We ran r2SCAN+rVV10 on AuBO3 (R-3, no. 148) and found that its magnetic moment per atom is 0.0 μ_B/atom.
We ran r2SCAN+rVV10 on SnNa8O6 (R-3, no. 148) and found that its density is 3.54 g/cm^3, its energy relative to the most stable decomposition products is 51 meV/atom and its cohesion energy is 3.55 eV per atom.